Q: What does transition-state theory on rev-vdW-DF2//r2SCAN+rVV10 (no better than guessing on published processes) give for the initial uptake of MoOCl4 with no inhibitor on clean Mo(110) compared with amorphous HfO₂ with an OH density of 6.7 nm⁻² (precursor at 10 Pa) (remark: this method missed its lab check on sticking probabilities; first steps on ideal surfaces, not a film's selectivity; one patch of a glass that a learned potential made; this approach missed its lab check on selectivity; uptake on HfO2 may be too low; uptake on Mo(110) may be too high)?
A: The lg of the substrate-to-substrate uptake rate ratio, Mo(110) divided by HfO₂, T = 250 °C is 3.0 and the lg of the substrate-to-substrate uptake rate ratio, Mo(110) divided by HfO₂, T = 400 °C is 3.4.